Calculated properties

Ba2TiSnO6 (space group P4/mmm, #123), -1.6% isotropic strain within the (100) plane by r2SCAN (remark: doubtful) → harmonic mean of the directional hole effective masses 1.196 mₑ
HgGa2S4 (space group Ama2) by rSCAN → harmonic mean of the directional hole effective masses 0.480 mₑ
Cd4SiS6 (space group Cc, #9), under +4.5% shear between [010] and [001] by GLLB-SC → harmonic mean of the directional hole effective masses 1.028 mₑ
MgZnO2 (space group P3m1, #156), +0.5% isotropic strain within the (0001) plane by PW91 → harmonic mean of the directional hole effective masses 0.864 mₑ, energy relative to the unstrained structure 0.420 meV atom⁻¹, ⟨σ∥⟩ (tension positive) 1.008 GPa
Sr2HfZrO6 (space group P2_1/c, #14), (001) plane strained biaxially by +2.4%, remaining dimensions unchanged by LDA (remark: doubtful) → harmonic mean of the directional hole effective masses 3.721 mₑ
Li2AgAl3O6 (space group C2/m, #12) by PBE (remark: doubtful) → harmonic mean of the directional hole effective masses 3.735 mₑ
TlF (space group Fm-3m, #225) by LDA → harmonic mean of the directional hole effective masses 0.428 mₑ
Al4P2AsSb (space group Pmm2, #25), P = 6 GPa by PBE+D3 → harmonic mean of the directional hole effective masses 0.348 mₑ
matlockite (PbFCl), -3% isotropic strain within the (001) plane by PBE → harmonic mean of the directional hole effective masses 0.913 mₑ, energy relative to the unstrained structure 8.191 meV atom⁻¹, ⟨σ∥⟩ (tension positive) -2.039 GPa
Zr3Cl4F2, 2D sheet by AM05 → harmonic mean of the directional hole effective masses 0.492 mₑ
SnGe4STe4 (space group R3m) by rVV10 → harmonic mean of the directional hole effective masses 0.287 mₑ
PdPtS2 (space group Pmm2, #25) by LAK (remark: doubtful: the gap is so narrow that the bands may be inverted) → harmonic mean of the directional hole effective masses 0.672 mₑ
Ti2Si3C5 (space group P3m1, #156), uniaxial strain ∥ [1-100]: +1.6% by PBE (remark: doubtful) → harmonic mean of the directional hole effective masses 0.693 mₑ
BaSrZr2O6 (space group Imm2, #44), (010) plane strained biaxially by -3%, remaining dimensions unchanged by revPBE (remark: doubtful) → harmonic mean of the directional hole effective masses 2.442 mₑ
Cu4ClI3 (space group Cm, #8), P = 2 GPa by GLLB-SC → harmonic mean of the directional hole effective masses 0.498 mₑ
AlB3N2P2 (space group R3m, #160), P = 9 GPa by GFN1-xTB (tight binding) → harmonic mean of the directional hole effective masses 0.353 mₑ
Pb2AlTaO6 (space group P4/mmm, #123) by LDA → harmonic mean of the directional hole effective masses 0.440 mₑ, Voigt–Reuss–Hill shear modulus 116.3 GPa, E_VRH 293.2 GPa, elastic stiffness constant C11 390.8 GPa, elastic stiffness constant C12 117.2 GPa
Rb2Li2TeSe3 (space group P3m1, #156), P = 0.5 GPa by GLLB-SC (remark: doubtful) → harmonic mean of the directional hole effective masses 1.606 mₑ
CuBiTeCl2 (space group Cmcm, #63) by LDA (VWN) → harmonic mean of the directional hole effective masses 0.991 mₑ
Ba2PbAs2 (space group Cmc2_1, #36) by r2SCAN → harmonic mean of the directional hole effective masses 0.295 mₑ
Ge2ZrTiO6 (space group Fm-3m, #225) by WC (remark: doubtful) → harmonic mean of the directional hole effective masses 1.593 mₑ
In2GeSiO7 (space group Cm, #8), -1.5% isotropic strain within the (001) plane by SCAN (remark: doubtful) → harmonic mean of the directional hole effective masses 1.999 mₑ
SnSiO4 (space group P2) by vdW-DF-cx → harmonic mean of the directional hole effective masses 2.817 mₑ
SnGeSi2O8 (space group Imm2, #44), +1% isotropic strain within the (010) plane by BLYP → harmonic mean of the directional hole effective masses 1.421 mₑ